AgH₂OCl (Pmma, orthorhombic), -2% biaxial strain in the (001) plane by DFT-HSE06 => computed bandgap energy 2.95 eV
Al₂NiFe (P4/mmm, tetragonal) by DFT-HSE06 => average volume per atom 11.5 Å³/atom
scheelite VLuO₄, +3% uniaxial strain along [110] by DFT-PBEsol => photon energy at which the absorption coefficient reaches 10 μm⁻¹ 3.004 eV, R at 589 nm 19.73 %, n at 589 nm 2.598, absorption index k at 589 nm 0.000, n at 193 nm 2.159
Ni2CuSb (P4/mmm) by DFT-HSE06 => computed bandgap energy 0.00 eV